{"formula": "amorphous HfO2 with 6.7 OH/nm²", "case": "reaction [C4H9S]* + HfCp(OMe)3 → OMe* + [C4H9S]Hf(C5H5)(OMe)2 (HfCp(OMe)3 = (cyclopentadienyl)trimethoxohafnium) at a full inhibitor layer of butanethiol (bound by BuSH + OH* → C4H9S* + H2O; 3.3 per nm²), less one molecule per cell,, surface cell area 1.19 nm²", "xc": "HSE06-D3(BJ)//r2SCAN+rVV10", "remark": "not checked against measurements; one patch of a glass that a learned potential made", "ΔE_rxn (separated reactants → separated products) [eV]": 1.48}